| compound | symmetry | system | functional | remark | result | experiment |
|---|---|---|---|---|---|---|
| VSb<sub>2</sub> | I4/mcm | - | PET-OMat-S (machine-learned potential) | - | formation energy per atom -0.06 eV/atom | - |
| Pd<sub>3</sub>BiSbSe<sub>2</sub> | C2/m | - | DFT-PBE | - | crystal density 8.731 g cm⁻³; mean nearest-neighbor separation 2.577 angstrom; length of lattice vector a 11.97 angstrom; b lattice parameter 8.464 angstrom; unit-cell edge length c 8.422 angstrom; β angle of the conventional unit cell 133.9 ° | - |
| BaCu<sub>2</sub>PAs(1 0 0) surface | I4mm | 8.2 Å film | WC | doubtful | electronic density of states near the Fermi level (within about 0.2 eV) 0.445 states/eV per atom | - |
| NaLiTaNbO6 | R3 | - | PBE0 | - | calculated band-gap energy 5.51 eV | - |
| AlCu(1 0 0) surface | C2/m | 8.6 Å film | DFT-PBE | - | surface energy 0.81 J/m^2 | - |
| Nb<sub>4</sub>Co<sub>4</sub>Sn<sub>3</sub>Pb | P-43m | bismuth-on-tin substitution (Bi<sub>Sn</sub>), 1 in 6 | DFT-PBEsol | - | length of lattice vector a 5.928 angstrom; ⟨d⟩ from the doped site to its 4 NNs 2.577 angstrom; relative change in mean atomic volume 0.799 % | - |
| CaSb<sub>2</sub> | P2<sub>1</sub>/m | neutral antimony monovacancy (V<sub>Sb</sub>) (8-fold site), 24-atom cell | PW91 | - | electronic density of states near the Fermi level (within about 0.4 eV) 0.287 states/eV per atom | - |
| Cu3In2AlO6 | C2/m | (010) surface, 14.4 Å film | DFT-PBE | - | surface energy 0.94 J/m^2 | - |
| tetragonal rutile VO<sub>2</sub>(1 0 0) surface | - | 9.1 Å film | DFT-PBEsol | - | workfunction 5.70 eV | VO2 (P21/c): work function 4.81 eV |
| LaSb | - | (001) film, about 13 Å thick | DFT-PBE | - | workfunction 3.77 eV | - |
| Ga<sub>2</sub>O<sub>3</sub>(11-20) surface | R-3 | 10.2 Å film | PBE+D3 | - | conduction band minimum below the vacuum level 5.65 eV | Ga2O3 (C2/m): electron affinity 4 eV |
| Al2O3 | Pbcn | (100) surface, 14.2 Å film | DFT-r2SCAN | - | calculated band-gap energy 4.74 eV | bulk Al2O3 (α, R-3c): band gap 8.8 eV (direct) |